Computed values

GaIn<sub>3</sub>As<sub>4</sub> [No. 115] by LDA → ΔE<sub>f</sub> -0.22 eV/atom
HgBa<sub>2</sub>O<sub>2</sub>Br<sub>2</sub> [No. 12] by HSE → average O nearest-neighbor distance 1.988 Å
BaCa2PAs [P4mm] by r²SCAN → calculated band gap 2.09 eV
PtBa<sub>4</sub> [No. 221] by WC → ΔE<sub>f</sub> -0.36 eV/atom
Hf2VS3Se3 [P3m1] by vdW-DF-C09 (remark: doubtful: it includes the strain energy of another functional's geometry) → ΔE<sub>f</sub> -1.34 eV/atom
Au<sub>3</sub>HgY<sub>2</sub>Mg<sub>2</sub> [No. 107] by r²SCAN → ΔE<sub>f</sub> -0.68 eV/atom
NiCuAl2 [P3m1] by SevenNet-l3i5 (machine-learned potential) (remark: without LO-TO splitting) → highest phonon wavenumber at q = 0 (without LO–TO splitting) 327 cm⁻¹
Ta<sub>2</sub>SrO<sub>6</sub> [No. 123] by GGA-PBEsol → frequency of the lowest Γ-point optical mode (negative values denote imaginary frequencies) 64.93 cm⁻¹, relative permittivity ε<sub>r</sub> (electronic contribution, averaged over directions) 5.199, average lattice thermal conductivity at 300 K 7.285 W/(m K), lattice thermal conductivity perpendicular to the c axis at 300 K 8.415 W/(m K), mean κ<sub>lat</sub> of the monoisotopic crystal at T = 300 K 7.291 W/(m K), mean long-wavelength refractive index 2.280
CaFI [No. 129] by PET-MAD-S 1.6 (machine-learned potential) (remark: without LO-TO splitting) → highest phonon wavenumber at q = 0 (without LO–TO splitting) 351 cm⁻¹
Sc2CuAl3 [R-3m] by BEEF-vdW → ΔE<sub>f</sub> -0.48 eV/atom
ScBrI<sub>2</sub> [No. 11] by DD-RSH-CAM+SOC → calculated band gap 3.70 eV
Ti<sub>3</sub>ScN<sub>4</sub> [No. 65] by PET-OMat-S (machine-learned potential) → isotropic shear modulus μ (Hill approximation) 164.4 GPa, polycrystalline Young's modulus (Hill) 404.6 GPa, Poisson's ratio ν<sub>H</sub> in the Hill approximation 0.231, longitudinal acoustic velocity (polycrystalline average) 9.623 km s⁻¹, transverse sound velocity v<sub>t</sub> of the polycrystalline aggregate 5.694 km s⁻¹, Debye temperature from elastic wave velocities 871.2 K
BiCs<sub>2</sub>SbN<sub>2</sub> [No. 8] by revTPSS (remark: doubtful: it includes the strain energy of another functional's geometry) → excess enthalpy over a mechanical mixture of C2/m CsBiN and C2/m CsSbN -2.566 meV atom⁻¹
Ga3AlAsSb3 [Pmm2] by PET-MAD-S 1.6 (machine-learned potential) → ΔE<sub>f</sub> -0.30 eV/atom
AgYSe<sub>2</sub> [No. 156], on the lattice of YAgS2 by HSE06+BSE → refractive index at λ = 589 nm from the Bethe–Salpeter equation 3.226
Mg<sub>4</sub>SSe<sub>2</sub>Te [No. 160] by PET-OMat-S (machine-learned potential) → second-order elastic constant C<sub>44</sub> 11.83 GPa, Poisson's ratio ν<sub>H</sub> in the Hill approximation 0.349, longitudinal acoustic velocity (polycrystalline average) 4.468 km s⁻¹, transverse sound velocity v<sub>t</sub> of the polycrystalline aggregate 2.153 km s⁻¹, Debye temperature from elastic wave velocities 238.3 K
GaKTl<sub>2</sub>F<sub>6</sub> [No. 225] by GGA-PBEsol → ΔE<sub>f</sub> -2.36 eV/atom
Al<sub>3</sub>GaAs<sub>4</sub> [No. 215], +3% biaxial strain in the (001) plane by r²SCAN → cell volume per atom 23.5 Å³ per atom
MoAs [No. 187], -3% uniaxial strain along [0001] by optB86b-vdW → cell volume per atom 16.1 Å³ per atom
GaIn<sub>2</sub>ScO<sub>6</sub> [No. 187] by HSE → calculated lowest direct band-gap energy E<sub>dir</sub> 3.680 eV
Ba2Bi2O5 [P4/mmm] by optB88-vdW (remark: doubtful: it includes the strain energy of another functional's geometry) → ΔE<sub>f</sub> -2.12 eV/atom
K3RbCl4F4 [Amm2] by WC → effective mass of electrons 1.56 m_e
CaWO4 [I41/a], -1% uniaxial strain along [001] by r²SCAN → frequency of the lowest Γ-point optical mode (negative values denote imaginary frequencies) 86.91 cm⁻¹, relative permittivity ε<sub>r</sub> (electronic contribution, averaged over directions) 3.623, mean long-wavelength refractive index 1.903, optical anisotropy Δn (n<sub>e</sub> − n<sub>o</sub>) 0.010 [experiment: unstrained CaWO4 (I41/a): electronic permittivity 3.4 (in the basal plane); unstrained CaWO4 (scheelite, I41/a): refractive index 1.918 (at 589 nm), size of the birefringence 0.016 (at 589 nm, natural)]
Ta<sub>2</sub>BaNaO<sub>6</sub> [No. 123] by r²SCAN → calculated band gap 0.00 eV